{"formula": "AlMoO(PO4)2", "sg": "P4/ncc", "xc": "r2SCAN+U", "vibrational free energy at 50 K [meV per atom]": 96, "vibrational free energy at 100 K [meV per atom]": 95, "vibrational free energy at 200 K [meV per atom]": 87, "vibrational free energy at 298 K [meV per atom]": 73, "vibrational free energy at 600 K [meV per atom]": 0.0, "vibrational free energy at 1000 K [meV per atom]": -147}